With r2SCAN+rVV10, we obtain for a surface Ta atom (bonded to 10 Ta, and to Al of the adsorbate; level with the adsorbate-free surface's top heavy atom; one of 2 alike) beside the adsorbed product of the step AlMe2* → AlMe* + Me* (earlier: AlMe3 monomer dissociates at its bond to Me) on bare Ta(110) slab (coverage 0.81 per nm²) (remark: the product may have lower forms) a length of the shortest tantalum–tantalum bond of 2.75 Å, a longest Ta–Ta bond of 3.41 Å and a surface–adsorbate Ta–Al bond length of 2.68 Å.